Q: What does PBEsol+D3(BJ) give for an ultrathin sheet of rhombohedral Te2As2Se [R-3m] (layer number N = 1) (remark: doubtful: it includes the strain energy of another functional's geometry)?
A: The formation energy is 0.06 eV per atom.

Q: What does HSE give for rhombohedral MgYPt4Al2 [R-3m] (remark: doubtful: it includes the strain energy of another functional's geometry)?
A: The formation energy is -1.16 eV per atom.

Task: estimate the SCAN result for SnCdHg2S4 [I-4] (remark: doubtful: it includes the strain energy of another functional's geometry).
Answer: formation energy -0.28 eV per atom

Task: estimate the r²SCAN result for Zr2Co2Au [P4/mbm].
Answer: formation energy -0.33 eV per atom

Q: What does r²SCAN give for orthorhombic Al2InGaP3Sb [Amm2]?
A: The formation energy is -0.47 eV per atom.

Task: estimate the HSE result for orthorhombic Ta4TiPt3 [Cmmm] (remark: doubtful: it includes the strain energy of another functional's geometry).
Answer: formation energy -0.59 eV per atom

Q: What does HSE give for rhombohedral La3ScO6 [R3]?
A: The formation energy is -3.57 eV per atom.

Q: What does HSE give for TaPt2 [I4/mmm] (remark: doubtful: it includes the strain energy of another functional's geometry)?
A: The formation energy is -0.94 eV per atom.

Task: estimate the HSE result for tetragonal Ag3Cu4 [I4/mmm] (remark: doubtful: it includes the strain energy of another functional's geometry).
Answer: formation energy 0.05 eV per atom

Q: What does rev-vdW-DF2 give for orthorhombic Zr4SiC2 [Cmcm] (remark: doubtful: it includes the strain energy of another functional's geometry)?
A: The formation energy is -0.88 eV per atom.

Q: What does r²SCAN+SOC give for Ta2Mo [I4/mmm] (remark: doubtful: it includes the strain energy of another functional's geometry)?
A: The formation energy is -0.16 eV per atom.

Q: What does GGA-PBEsol give for trigonal In2AlNAs2 [P3m1]?
A: The formation energy is -0.05 eV per atom.

Q: What does r²SCAN give for Hf2ZrN [Cmmm]?
A: The formation energy is -1.05 eV per atom.

Task: estimate the HSE result for monoclinic Cs2SrZn2S4 [C2/m].
Answer: formation energy -1.39 eV per atom

Task: estimate the r²SCAN result for orthorhombic ordered RbI1.75Cl0.25 [Amm2].
Answer: formation energy -1.33 eV per atom

Task: estimate the MACE-MPA-0 (machine-learned potential) result for tetragonal Ti2TaNi [P4/mmm] (remark: doubtful: it relaxed to a cell whose proportions differ from the given one's by over 8%).
Answer: formation energy -0.18 eV per atom

Task: estimate the rVV10 result for orthorhombic Ba2WO5 [Pnma] (remark: doubtful: it includes the strain energy of another functional's geometry).
Answer: formation energy -2.93 eV per atom

Task: estimate the SevenNet-l3i5+D3(BJ) (machine-learned potential) result for trigonal Mg2SeI2 [P-3m1].
Answer: formation energy -1.30 eV per atom

Q: What does r²SCAN-L give for orthorhombic MgCd2S3 [Cmc2_1] (remark: doubtful: it includes the strain energy of another functional's geometry)?
A: The formation energy is -1.06 eV per atom.

Q: What does PET-OMAD-S (machine-learned potential) give for Ca2AgAu3Si2S8 [P2]?
A: The formation energy is -0.78 eV per atom.

Q: What does rMS-RPBEl give for hexagonal Pd6Ge2As [P-62m] (remark: doubtful: it includes the strain energy of another functional's geometry)?
A: The formation energy is -0.55 eV per atom.

Task: estimate the DFT-LDA result for Ti4GeSi [P4/mcc] (remark: doubtful: it includes the strain energy of another functional's geometry).
Answer: formation energy -0.66 eV per atom

Task: estimate the r²SCAN result for HfGe [Cmcm].
Answer: formation energy -0.67 eV per atom

Q: What does PET-MAD-S 1.6 (machine-learned potential) give for tetragonal ordered Zn0.2Cd0.8Se [I-4]?
A: The formation energy is -0.78 eV per atom.